Simulation summary

## NaSnS2 in R-3m, no. 166
r²SCAN+rVV10 results
V/N: 22 Å^3/atom

## LiYBi2 in P4/nmm, no. 129, (112) surface
DFT-r2SCAN results
work function: 4.2 eV

## WMo2S6 in Cmcm
HSE06+D3 results
formation energy per atom: -1.0 eV/atom

## Li2NiGa3 in P-3m1, no. 164
DFT-r2SCAN results
magnetization M: 0.0 μB/atom

## AlGe8Sb in R3m, (01-18) surface
r²SCAN+rVV10 results
surface energy γ: 1.1 J m-2

## Fe3Al2Si3O12 in Ia-3d
r²SCAN+U results
formation energy per atom: -2.7 eV/atom
experiment: formation enthalpy = -5264.7 kJ/mol (almandine, 298 K)

## CsNi2CoO6 in Cmcm, no. 63
r²SCAN+U results
incompressibility: 73 GPa

## Al4Si in I4/m
DFT-r2SCAN results
root mean square Fermi velocity: 13.99 10⁵ m/s
ωp (E ∥ a): 11.39 eV
intraband plasma frequency for b-axis polarisation: 11.39 eV
c-axis plasma energy ħω_p: 11.30 eV

## Sr3La2O5 in I4/mmm, no. 139
DFT-r2SCAN results
plasma energy (minimum over polarisation directions): 0.27 eV
second-largest principal plasma energy ħω_p as a fraction of the largest: 1
solar absorptance αs (flat surface): 55 %
visible light transmission (VLT) at 10 nm film thickness: 83 %
localized surface plasmon resonance quality factor −ε1/ε2 at 633 nm: 0.70
reflectance at 633 nm: 48 %

## CuGe2P3 in Imm2
DFT-HSE06 results
calculated band gap: 0.3 eV
experiment: CuGe2P3 (phase not stated): band gap = 0.9 eV (298 K)

## LiGaAl2GeAs4 in R3m, no. 160, temperature: 300
Boltzmann equation in PET-MAD, on a structure that the potential relaxed and DFT didn't results
MLIP-BTE fraction of phonon thermal conductivity arising from intermode tunneling at room temperature: 0.59 %
four-phonon scattering rate normalized to the total rate for heat-carrying phonons at room temperature (BTE with MLP force constants): 12.1 %
phonon MFP at 50% of cumulative κL at room temperature from the Boltzmann transport equation with an MLIP: 74.2 nm
κ_lat (a axis, 300 K, MLIP-BTE): 18.88 W/m·K
κ_lat along the b axis at room temperature from the phonon Boltzmann equation with a machine-learned potential: 18.88 W/m·K
κL along c at room temperature (MLIP-BTE): 3.47 W/m·K

## LiTlS in R-3m, no. 166
DFT-HSE06 results
calculated Eg^dir: 2.31 eV

## Zn5Ga12O2N14 in Imm2, no. 44
HSEsol results
formation energy per atom: -0.6 eV/atom

## ordered SrMg0.5Cd0.5Sn2O6 in R3, no. 146, bands: hse06, direction: fastest, kelvin: 300, field: 300, length: 50
ensemble Monte Carlo (on r²SCAN's valleys corrected by HSE06) results
peak electron drift velocity: 2.37 10⁷ cm/s
field required for 90% of maximum electron velocity: 330 kV/cm
electron drift velocity at 300 kV/cm: 2.00 10⁷ cm/s
average electron energy at 300 kV/cm: 0.176 eV
average electron transit velocity for the first 50 nm traveled in a 300 kV/cm field: 1.89 10⁷ cm/s
Monte Carlo electron mobility along the field: 190 cm2/V·s

## As2Te2Se in R-3m, temperature: 600, bands: hse06, carriers: electrons, doping: 19
r²SCAN's bands fitted to HSE06's (with spin-orbit coupling) results
E_CBM − E_VBM of the bands used (HSE06+SOC): 0.62 eV

## PaCoGe in F-43m, temperature: 900, bands: hse06, carriers: holes, doping: 19
r²SCAN's bands fitted to HSE06's (with spin-orbit coupling) results
E_CBM − E_VBM of the bands used (HSE06+SOC): 0.42 eV

## Li2CrO3 in C2/m, no. 12
r²SCAN+U results
magnetization M: 0.0 μB/atom

## AlB2-type CaGa2
DFT-r2SCAN results
V/N: 23 Å^3/atom

## Bi2SbAsO8 in P21, no. 4
r²SCAN+rVV10 results
V/N: 12 Å^3/atom

## VO in Pmmn
r²SCAN+U, quasi-harmonic to first order results
orientation-averaged CLTE at room temperature calculated with r²SCAN+U: 8.4 10⁻⁶/K
mean αL (r²SCAN+U, 300–1000 K): 10.1 10⁻⁶/K
r2SCAN+U Grüneisen parameter γ at room temperature: 1.34
thermal pressure coefficient (∂P/∂T)_V at room temperature (r2SCAN+U): 4.33 MPa/K

## Ho2CuGe3 in P3m1, no. 156
DFT-r2SCAN results
modulus of rigidity (G): 39 GPa
Young's modulus: 102 GPa

## MgSc3Zr2N6 in C2/m, no. 12, spin-orbit: if heavy
DFT-r2SCAN results
300 K resistivity of 8-nm-wide square nanowires from r2SCAN, corrected for spin-orbit interaction where applicable: 44.2 μΩ·cm

## Ca4GeTe5 in R-3m, no. 166
r²SCAN+rVV10 results
calculated density: 4.67 g/cm³
energy above the lowest-energy combination of other phases: 44 meV/atom
cohesive energy: 4.06 eV/atom

## Zr5NbN5H2 in P63mc
DFT-r2SCAN results
V/N: 11 Å^3/atom